DFT results

Task: estimate the LDA on r2SCAN+rVV10 geometries result for a free-standing (011) slab of polar orthorhombic (Pca21) ZrO2 with 8 cation layers (polar axis [001], NH occupying surface O sites at a coverage of 1 per 38 Å² on each face) (remark: not checked against measurements; it may have no barrier to the lower form; sensitive to the arrangement of H; only metastable).
Answer: vacuum level (VL) offset of the +P face with respect to the −P face -1.00 eV

Task: estimate the PBEsol on r2SCAN+rVV10 geometries result for a free-standing (100) slab of polar orthorhombic (Pca21) Hf0.5Zr0.5O2 with 6 cation layers (polarization along c, alternating Hf and Zr planes, each surface with 1 × (3 O → 2 N) per 26 Å²) (remark: not checked against measurements).
Answer: vacuum level (VL) offset of the +P face with respect to the −P face -0.12 eV